{"formula": "Ge", "sg": "Fd-3m", "case": "recoiling Ge atom, bonded to 4 Ge, 144-atom cell at 0 K, kicked along [-1 -0.32 -0.49], 54° from pointing at a bonded neighbour, on a line that passes 0.6 Å from the Ge atom 4.7 Å ahead, one trajectory after a recoil of 14.3 eV", "xc": "PBEsol on r2SCAN geometries", "remark": "not checked against measurements", "excess energy of the relaxed damaged cell over the undamaged cell [eV]": 4.45}
{"formula": "silicon nitride", "case": "recoiling Si atom, β-Si3N4 structure, bonded to 4 N, 182-atom cell at 0 K, kicked about 3° off [10-10], 51° from pointing at a bonded neighbour, on a line that passes 1.1 Å from the Si atom 2.8 Å ahead", "xc": "r2SCAN molecular dynamics", "remark": "not checked against measurements", "stored energy of the relaxed damage for a recoil energy of 35.7 eV [eV]": 13.80}
{"formula": "SiGe", "sg": "F-43m", "case": "recoiling Si atom, bonded to 4 Ge, 144-atom cell at 0 K, kicked along [-1 1 0.2], 43° from pointing at a bonded neighbour, on a line that passes 0.5 Å from the Si atom 3.9 Å ahead", "xc": "r2SCAN molecular dynamics", "remark": "not checked against measurements", "stored energy of the relaxed damage for a recoil energy of 11.9 eV [eV]": 7.02}
{"formula": "aluminum nitride", "sg": "P6_3mc", "case": "recoiling N atom, wurtzite structure, bonded to 4 Al, 192-atom cell at 0 K, kicked along [-1 0.57 0.43 0.55], 33° from pointing at a bonded neighbour, on a line that passes 1.0 Å from the Al atom 1.6 Å ahead, one trajectory after a recoil of 20.6 eV", "xc": "PBEsol on r2SCAN geometries", "remark": "not checked against measurements", "excess energy of the relaxed damaged cell over the undamaged cell [eV]": 8.81}
{"formula": "alumina", "case": "recoiling Al atom, corundum structure, bonded to 6 O, 190-atom cell at 0 K, kicked along [1 -0.1 -0.9 0.02], 42° from pointing at a bonded neighbour, on a line that passes 0.5 Å from the Al atom 2.8 Å ahead, one trajectory after a recoil of 88.7 eV", "xc": "DFT-r2SCAN", "remark": "not checked against measurements", "excess energy of the relaxed damaged cell over the undamaged cell [eV]": 7.36}